Computed values

crystal & space group & case & method & net magnetization [μB per atom] \\
\hline
manganese hexafluorozirconate & R-3 & - & DFT (LDA) & 0.6 \\
Ni8In & I4/mmm & spins ferromagnetic & DFT-r2SCAN & 0.5 \\